Calculated properties

Formula & Symmetry & System & Functional & Remark & ⁶⁷Zn HFC tensor eigenvalue of least magnitude [MHz] & Principal component of A(⁶⁷Zn) with the second-largest absolute value [MHz] & Principal component of A(⁶⁷Zn) with the largest absolute value [MHz] \\
\hline
wurtzite GaN & P6$_3$mc & pair made of a substitutional zinc impurity at the gallium site and a fluorine interstitial defect (Zn$_{\mathrm{Ga}}$–F$_{\mathrm{i}}$), charge -1, spin 1/2, about Cs symmetry, nucleus: Zn with 3 N at 1.95 to 2.02 Å and 1 F at 1.96 Å, part of the defect, 2.91 Å from the atom with the most spin & HSE06 hybrid DFT & the isotropic part lacks core polarization & -2.46 & -3.06 & -3.64 \\